Computed values

We ran LDA+U on Mg4TiSiO8 (F-43m) (remark: doubtful: it includes the strain energy of another functional's geometry) and found that its Mg<sub>2</sub>SiO<sub>4</sub>–Mg<sub>2</sub>TiO<sub>4</sub> mixing energy (Fd-3m endmembers as reference) is 14.42 meV atom⁻¹.